Simulation summary

crystal; space group; functional; remark; ΔH_f [eV/atom]
FeTe; P63/mmc; RPBE; not the ground state; 0.18
orthorhombic Ga3Al2As2Sb3; Imm2; WC; doubtful: it includes the strain energy of another functional's geometry; -0.20
PdPtGeSi; Pmn21; DFT-PBE; -; -0.53
monoclinic Ge2In2STe4; Cm; DFT-PBEsol; -; -0.15
orthorhombic Ag2CuSn; Pmm2; DFT-PBEsol; -; 0.01
rhombohedral MnAl2B6; R-3m; DFT-r2SCAN; doubtful; -0.11
trigonal ordered Cd0.5Zn0.5S; P3m1; DFT-r2SCAN; doubtful: it includes the strain energy of another functional's geometry; -0.87
monoclinic IrPt3Si4; Pm; SevenNet-l3i5 (machine-learned potential); -; -0.68
Ga2AlP3; P63mc; optB88-vdW; -; -0.52
W2MoTi3Si3; I4mm; DFT-r2SCAN; -; -0.22
monoclinic CuH4GaO4; P2/m; PBE+D3(BJ); -; -0.97
hexagonal LiCuSn; P6_3/mmc; MS2; doubtful: it includes the strain energy of another functional's geometry; -0.25
AuAlO2; R-3m; DFT-r2SCAN; doubtful: it includes the strain energy of another functional's geometry; -1.78
trigonal SnSSe; P3m1; DFT (LDA); -; -0.40
FeMoPAs; P3m1; MACE-MPA-0 (machine-learned potential); -; -0.34
CrTi4NbN6; P-3m1; DFT (LDA); doubtful: it includes the strain energy of another functional's geometry; -2.03